Calculated properties

formula & space group & case & theory & remark & substitution energy [eV] \\
\hline
AgCu2 & Fd-3m & Au substituting for Ag, 1 in 8 & rMS-RPBEl & doubtful: it includes the strain energy of another functional's geometry & -0.2 \\
In3AsSb2 & Cm & Te substituting for Sb (next to 5 In and 1 Sb), 1 in 8 & vdW-DF-C09 & doubtful: it includes the strain energy of another functional's geometry & -0.4 \\
Al$_{2}$WO$_{6}$ & P4$_{2}$/mnm & substitutional Ta on the W site, site fraction 1/4 & GGA-PBEsol & - & -0.6 \\
Ga$_{7}$Te$_{10}$ & R32 & substitutional Ag on the Te site (site 2 of 5), site fraction 1/20 & r2SCAN+D3(BJ) & doubtful & 2.0 \\
La5Zn3 & P4/mmm & Al substituting for Zn (site 1 of 2), 1 in 12 & HSE & doubtful: it includes the strain energy of another functional's geometry & -0.1 \\
molybdenum mononitride (MoN) & P3m1 & substitutional Pb on the Mo site, site fraction 1/18 & r²SCAN & - & 4.5 \\
La$_{3}$Ru & Pnma & substitutional Pt on the Ru site, site fraction 1/8 & r²SCAN & - & -1.7 \\
Hf$_{3}$Ge$_{3}$N$_{8}$ & C2 & substitutional Si on the Ge site (site 1 of 2), site fraction 1/6 & HSE & doubtful: it includes the strain energy of another functional's geometry & -1.9 \\
BaAl$_{2}$Ge$_{2}$ & I4/mmm & substitutional Sn on the Ge site, site fraction 1/10 & optB88-vdW & doubtful: it includes the strain energy of another functional's geometry & 0.5 \\
Ca3Al2O6 & I4/mmm & Se substituting for O (next to 1 Al), 1 in 30 & SevenNet-l3i5 (machine-learned potential) & - & 4.3 \\
KBa$_{3}$Ru$_{2}$O$_{9}$ & P-3m1 & substitutional S on the O site (5-fold site), site fraction 1/18 & GGA-PBEsol & not the ground state; doubtful: the cell isn't fully relaxed & 1.7 \\
Ca$_{2}$Pt$_{3}$PdGe$_{4}$ & C222 & substitutional Bi on the Ge site (site 2 of 3), site fraction 1/12 & r²SCAN & - & 1.2 \\